Simulation summary

crystal	symmetry	case	theory	remark	result
a-InGaO (In:Ga = 1:2)	-	In atom (bonded to 6 O; to 5 O without the defect; 3.56 Å from the defect) at interstitial H (charge -1; as a hydroxyl; nearest metals Ga at 2.3 Å, In at 2.5 Å, In at 2.5 Å, In at 2.8 Å and Ga at 3.1 Å)	HSE06 on r2SCAN geometries	such values missed their lab check, which had only other elements; a learned potential made the glass; metals trap two of the electrons, and in HSE06 such forms are almost never as stable as charge +1; includes a lasting rearrangement of the glass	¹¹⁵In NMR quadrupolar coupling parameter C_Q 107 MHz
one Re atom on free-standing monolayer 1H-MoTe2 with one Mo vacancy	-	where it lands, in a periodic sheet of 62 atoms	r2SCAN+rVV10	-	E_HOMO − E_vac (atom side) -4.77 eV; E_LUMO − E_vac (atom side) -4.35 eV
orthorhombic Hf0.5Zr0.5O2(100)/amorphous SiO2 stack	-	O atom (bonded to 2 Si at 1.69 to 1.74 Å, 1 Hf at 2.58 Å and 1 Zr at 2.61 Å; 3.3 Å from the defect's centre; 0.3 Å into the amorphous SiO2 from the interface) at an O vacancy with added Cl (charge +3; 0.5 Å into the amorphous SiO2 from the interface) in a stack	hybrid DFT (HSE06)	one small model of the interface; the alloy is an ordered stand-in	oxygen partial atomic charge (IAO scheme, ground state) -0.89 e
the reaction N2H4* → 2 NH2* on Mo(321) precovered with 1.2 PhEt per nm²	-	1.67 nm² cell, PhEt: ethylbenzene	rev-vdW-DF2	this method missed its lab check on clean surfaces' barriers; the clean surface's cell may differ in width	coverage-induced shift of the transition-state energy from its clean-surface value, both relative to the gas phase 0.16 eV
Ni in place of Ti at the coincidence-lattice heterointerface of C54 TiSi2(001) and a graphene bilayer	-	one solute atom every 0.59 nm², surface cells coinciding 1:4, rotation angle 0.1°, graphene strained -2.8%/-3.4%, a-shortest, c-longest axis setting	rev-vdW-DF2	the same calculation in r2SCAN missed its lab check; an idealized interface, with no sites tried inside the graphene; the fracture surfaces are metastable	Rice-Wang change in cleavage work per impurity atom (negative when embrittling), impurity left on the TiSi2 side of the cleaved interface -0.62 eV
rutile GeO2	-	Hg-for-Ge substitution (Hg(Ge)), charge -1, spin 1/2, about D2h symmetry, nucleus: O with 2 Ge at 1.78 Å and 1 Hg at 2.15 Å, 2.15 Å from the atom with the most spin, mean of 2 alike	hybrid DFT (HSE06)	-	PAW-sphere p spin population of the atom -0.005 electrons
Al3 Ru2	I4/mmm	Zn diffusion via vacancies, on the Al sublattice, in a pair with one Al vacancy	optB86b-vdW on r2SCAN geometries	not checked against measurements; an upper bound; activation energies built on it missed their lab check	activation energy for migration within the (001) plane 0.79 eV; upper bound on the 3D migration barrier 3.00 eV; E_saddle,max (solute hops) − E_min (solute–vacancy pair) 0.40 eV
step RhH(CO)4* + O* → RhH(CO)3* + CO2* on Rh(111) with a preadsorbed O coverage of 10.2 nm⁻²	-	in-plane cell area 1.57 nm²	rev-vdW-DF2	the barrier may be too high, as the path starts above the reactants' lowest state	r(Rh···C) of the scissile bond in the transition structure 2.04 angstrom; C-O bond length in the transition state (forming bond) 1.72 angstrom; ν_imag of the transition state (magnitude, slab frozen) 361 1/cm; Q_ads^TS (Bader, net) -0.40 e; ΔE_ZPE‡ for the forward reaction -0.01 eV
Mo at the coincidence interface of Rh(111) with N-terminated wurtzite AlN(000-1)	-	one solute atom per 0.75 nm², matched at 4:3 surface cells, rotated by 30°, AlN strained by -0.1% and -0.1%	DFT (PBEsol)	not checked against measurements; an idealized interface, with no sites tried inside the AlN	segregation energy at the preferred site with respect to the substitutional position in bulk Rh (negative = exothermic) -0.25 eV
(101)-oriented alpha-cristobalite SiO2 with 4.9 Q3 Si-OH surface sites per nm²	-	band of the bend of CH bonded to two C and Ir (mixed with the Si-O stretch of OH bonded to Si; the 3rd highest in wavenumber of 5 such; one mode per cell) at the reacting site after the step O-H* + Ir(MeCp)(chd) → O-Ir(chd)* + MeCpH (chd = 1,3-cyclohexadiene), in-plane cell area of 1.6 nm²	DFT (PBEsol)	not checked against measurements; the product may have lower forms; rough, from few k-points	IR intensity per cell summed over both in-plane directions 20 km/mol
clean Al(110) surface after addition of 2.2 F/nm²	-	recoil ejection of F from the surface, outermost F coordinated to 1 Al of the surface, kicked straight out along the normal, lateral cell area 0.90 nm², 0 K	r2SCAN molecular dynamics	not checked against measurements	estimated asymptotic outward kinetic energy of F for an initial recoil energy of 7.01 eV 0.58 eV; estimated asymptotic outward kinetic energy of F for an initial recoil energy of 7.978 eV 1.80 eV
bulk SrF2	Fm-3m	etch reaction SrF2(s) + 2 HNMe2(g) → Sr(NMe2)2(g) + 2 HF(g)	HSE06-D3(BJ)//r2SCAN+rVV10	only r2SCAN+rVV10 has a lab check's verdict	total reaction energy per atom removed 7.85 eV